Computed values

r2SCAN+rVV10 run on Li2ReBr6 (P-31m), sheet, 1 layer (remark: not the ground state) finished: cleaving energy = 0.2 J m⁻²
r2SCAN run on ZnHf2C (P63/mmc), B at the C position, 1 in every 8 substituted finished: unit-cell parameter a = 3.267 Å, cell parameter along the c axis = 14.23 Å, mean distance between the dopant and its 6 nearest neighbours = 2.303 Å, relative change in mean atomic volume = 0.784 %
r2SCAN run on Al4Cu3Pt2 (P2/m), neutral B interstitial defect, pure-element reservoirs, 36-atom supercell finished: E_f = 0.9 eV
MVS run on Mn3CoAl4 (P4/mmm), Cd substituting for Al (12-fold site), 1 in 16 (remark: doubtful) finished: density of electronic states g(E) within roughly 0.4 eV on either side of the Fermi level = 0.544 states/eV per atom, spin polarization near the Fermi level = -27.37 %, total spin magnetic moment of the cell = 36.15 μ_B, largest single-site spin moment (m_max) = 3.379 μ_B
OFR2 run on NiTiBaP2 (I-4m2), neutral Ti antisite on the Ni site, calculated in a cell of 25 atoms finished: calculated energy gap between occupied and unoccupied states = 0.000 eV
HSE06 run on Pb2Al16Ga9P18As9 (Imm2), middle impurity pair finished: calculated largest Eg near the Fermi energy = 0.984 eV, largest single-site spin moment (m_max) = 0.139 μ_B
r2SCAN+rVV10 run on CoIr2Ru3 (P-3m1) finished: density of electronic states g(E) within roughly 0.2 eV on either side of the Fermi level = 1.007 states/eV per atom, spin polarization near the Fermi level = -4.50 %, largest single-site spin moment (m_max) = 1.982 μ_B
PET-OMat-S (machine-learned potential) run on WTa2N3 (P-6m2) finished: lowest zone-centre optic mode frequency (negative when imaginary) = 104.2 1/cm
HSE06 run on Ga5NAs4 (Imm2), neutral As antisite on the Ga site (next to 4 As), calculated in a cell of 30 atoms finished: density of electronic states g(E) within roughly 0.4 eV on either side of the Fermi level = 0.107 states/eV per atom
r2SCAN run on BiAgBaS3 (P21/m), (001) surface, thickness t = 8.8 Å finished: E_vac − E_CBM = 3.4 eV
GAM run on Y5Ru4Ga (P4/mmm), (101) surface, 13.3 Å film finished: work function = 3.4 eV
HISS run on Sn2AuCu2Ag (Cmcm), (010) surface, thickness t = 6.3 Å finished: calculated band gap = 0.0 eV
r2SCAN+D3(BJ)-ATM run on Cd2Mg2S3Se (Cm), (010) surface, thickness t = 6.2 Å finished: E_vac − E_CBM = 3.4 eV
PBEsol run on Cu2Ce2O2TeS (Imma) finished: volumetric mass density = 7.268 g/cm^3, ⟨dNN⟩ = 2.387 Å, unit-cell parameter a = 5.564 Å, lattice constant b = 5.680 Å, cell parameter along the c axis = 17.32 Å, average bond length from Te to its 4 closest atoms = 2.598 Å
PBEsol run on InRu3V2 (P4/mmm) finished: density of electronic states g(E) within roughly 0.4 eV on either side of the Fermi level = 0.971 states/eV per atom
HSE06 run on SnAg (I4/m), (101) surface, thickness t = 8.9 Å (remark: doubtful: it includes the strain energy of another functional's geometry) finished: E_surf = 0.5 J m⁻²
HSE06 run on Sn2Ag4Ba3 (C2/m) (remark: doubtful: it includes the strain energy of another functional's geometry) finished: ΔEf = -0.4 eV/atom
r2SCAN run on Ti3ZnCN (P-3m1), neutral B interstitial, 48-atom cell, from the pure elements finished: E_f = -0.5 eV
PET-OMat-S (machine-learned potential) run on MgPbS2 (R-3m) finished: lowest zone-centre optic mode frequency (negative when imaginary) = 76.74 1/cm
PBEsol run on VTi2C3 (I4/mmm) finished: elastic stiffness coefficient c33 = 612.2 GPa, elastic stiffness coefficient c44 = 187.9 GPa, ν_VRH = 0.211
HSE06 run on Al5P2As2Sb (Cm) finished: shortest interatomic distance = 2.377 Å
r2SCAN run on Al2Ga3N2As3 (R3m), (11-20) surface, thickness t = 3.7 Å finished: calculated band gap = 2.6 eV
HSE06 run on Ni2Nb3 (I4/mmm), (110) surface, thickness t = 4.5 Å (remark: doubtful: it includes the strain energy of another functional's geometry) finished: E_surf = 2.2 J m⁻²
r2SCAN+SOC run on GaRh5Mg2B2 (P4/mbm) finished: density of electronic states g(E) within roughly 0.4 eV on either side of the Fermi level = 0.266 states/eV per atom